KBaMnO₄ (Pnma, orthorhombic) by r2SCAN+U -> mean K Bader volume 19.3 Å^3, mean Ba Bader volume 23.4 Å^3, mean Mn Bader volume 7.6 Å^3, mean O Bader volume 16.4 Å^3
KNaHgS₂ (Cmme, orthorhombic) by r2SCAN+rVV10 shifted to the HSE06 gap -> lowest photon energy with direct absorption coefficient α_dir ≥ 1 μm⁻¹ 3.58 eV, calculated absorption onset energy minus bandgap 0.48 eV, lowest photon energy with direct absorption coefficient α_dir ≥ 10 μm⁻¹ 3.92 eV, α_direct at λ = 589 nm 0.00 per μm, limiting efficiency of a 0.5-micrometre-thick solar cell based on the direct absorption spectrum 1.1 %
InGaSeS₂ (Cmc2₁, orthorhombic) by r2SCAN+rVV10 -> hole DOS mass mdh 2.3 m_0, valence band effective density of states Nv at 300 K 8.5e+19 cm^-3, VB1–VB2 splitting 0.17 eV
cubic perovskite CsCaBr3 (Pm-3m) by r2SCAN+rVV10 shifted to the HSE06 gap -> lowest photon energy with direct absorption coefficient α_dir ≥ 10 μm⁻¹ 6.26 eV, α_direct at λ = 589 nm 0.00 per μm, limiting efficiency of a 0.5-micrometre-thick solar cell based on the direct absorption spectrum 0.0 %
Ba2SiSe4 (P21/m) by r2SCAN+rVV10 -> first-order pressure coefficient of the electronic gap -25.2 meV/GPa, calculated change in band gap per unit volumetric strain 0.78 eV, calculated derivative of the smallest direct gap with respect to ln V 0.78 eV, bulk modulus of elasticity 31.0 GPa
RbLiZnH₄ (P2₁/m, monoclinic) by r2SCAN -> calculated VBM–CBM gap 4.7 eV
Sc₃RhAl₃Ge₂ (P6̄2m, hexagonal) by r2SCAN -> average volume per atom 17 Å³ per atom
Fr₂LiBiI₆ (Fm3̄m, cubic) by r2SCAN+rVV10 shifted to the HSE06 gap -> lowest photon energy with direct absorption coefficient α_dir ≥ 10 μm⁻¹ 3.18 eV, α_direct at λ = 589 nm 0.00 per μm, limiting efficiency of a 0.5-micrometre-thick solar cell based on the direct absorption spectrum 3.0 %
LiSrFeF₆ (P2₁/c, monoclinic) by r2SCAN+U -> largest magnetic moment from the spin density integrated over an atomic sphere 4.06 μB, stabilization energy of the best altermagnetic state over the best competing magnetic state -0.3 meV per magnetic atom
Ca₂ZnBiSb (Cmc2₁, orthorhombic) by r2SCAN+rVV10 -> 44 component of the elastic stiffness tensor in Voigt notation 16.8 GPa, 55 component of the elastic stiffness tensor in Voigt notation 32.9 GPa, 66 component of the elastic stiffness tensor in Voigt notation 39.3 GPa
RhPSe (Pmn2₁, orthorhombic) by r2SCAN -> 44 component of the elastic stiffness tensor in Voigt notation 108 GPa, 55 component of the elastic stiffness tensor in Voigt notation 63.6 GPa, 66 component of the elastic stiffness tensor in Voigt notation 113 GPa
CoNi₂InC (P4/mmm, tetragonal) by r2SCAN -> ε2 at 0.5 eV excluding the intraband (Drude) term 13, ε2 at 0.75 eV excluding the intraband (Drude) term 26, ε2 at 1 eV excluding the intraband (Drude) term 27, ε2 at 1.25 eV excluding the intraband (Drude) term 24, ε2 at 1.5 eV excluding the intraband (Drude) term 19, ε2 at 2 eV excluding the intraband (Drude) term 14
Ca₃In₂Ga₉ (Immm, orthorhombic) by r2SCAN -> L* 84, CIE a* 1, b* -2, metric chroma C*ab 2
VCoNiAl (F4̄3m, cubic) by r2SCAN -> vanadium 3d density of states at the Fermi energy per eV per vanadium atom 2.45, cobalt 3d density of states at the Fermi energy per eV per cobalt atom 0.34, nickel 3d density of states at the Fermi energy per eV per nickel atom 0.23, aluminum 3p density of states at the Fermi energy per eV per aluminum atom 0.10
Mn₂Pt₃Cu (Pmmm, orthorhombic) by r2SCAN (remark: metallic, and in good metals electrons carry most of the heat) -> B/G 2.26, longitudinal sound velocity 4.54 km s⁻¹, shear-wave speed cs 2.40 km s⁻¹, mean sound speed 2.68 km s⁻¹, TD 329 K, κph,min 0.88 W/mK
Sc5Al3 (C2/m) by r2SCAN -> average volume per atom 22 Å³ per atom